Simulation summary

With r²SCAN ΔSCF on r²SCAN+rVV10 geometries, we obtain for a Zr atom (bonded to 4 Cl, and to 2 O of the surface) of intact adsorbed ZrCl4 on HfO₂(001) (monoclinic, clean surface) (at a coverage of 0.95/nm²) (remark: its lab check passed, but had no case like this; the surface is metastable, as it has a lower form; partly dissociated, with a bond stretched by over 18%; its calibration, in a metal, may not carry over; a bond of the surface opens; less sure for a transition metal in a compound) a binding energy Eb of the zirconium 3d5/2 level with respect to the vacuum level of the surface without adsorbates (calibrated to one measured line) of 187.60 eV.

Calculations on a surface Zr atom (bonded to 6 O, and to Cl of the adsorbate; 1.1 Å below the adsorbate-free surface's top heavy atom) beside reacted SiMe3Cl (split into C3H9Si (on O) and Cl (on Zr)) on bare monoclinic ZrO2(001) (coverage 0.93 per nm²) with HSE06 ΔSCF on r²SCAN+rVV10 geometries (remark: its lab check passed, but had no case like this; the surface is metastable, as it has a lower form; its calibration, in a metal, may not carry over; other products may be lower; less sure for a transition metal in a compound) yield a binding energy Eb of the zirconium 3d5/2 level with respect to the vacuum level of the surface without adsorbates (calibrated to one measured line) of 187.14 eV.

With PBEsol ΔSCF on r²SCAN+rVV10 geometries, we obtain for a Zr atom (in Cl3Zr; bonded to 3 Cl, and to 3 O of the surface) of the adsorbed product of the step O-H* + ZrCl4 → O-ZrCl3* + HCl on hydroxylated ZnO(101̄0) surface of wurtzite with 3.0 terminal OH, 3.0 bridging OH and 3.0 H₂O molecules per nm² (at a coverage of 0.75/nm²) (remark: its lab check passed, but had no case like this; its calibration, in a metal, may not carry over; the product may have lower forms; less sure, as electrons probably drifted into a level that the hole pulls down; less sure for a transition metal in a compound) a binding energy Eb of the zirconium 3d5/2 level with respect to the vacuum level of the surface without adsorbates (calibrated to one measured line) of 186.39 eV.

With HSE06 ΔSCF on r²SCAN+rVV10 geometries, we obtain for a Zr atom (in a molecule with no bond to the surface; bonded to 4 N) of intact adsorbed Zr(NEtMe)4 on α-cristobalite SiO₂(101) surface with 2.4 OSi(CH3)3 and 2.4 OH groups per nm² (at a coverage of 0.61/nm²) (remark: its lab check passed, but had no case like this; one of several forms of this termination; its calibration, in a metal, may not carry over; less sure for a transition metal in a compound) a binding energy Eb of the zirconium 3d5/2 level with respect to the vacuum level of the surface without adsorbates (calibrated to one measured line) of 184.54 eV.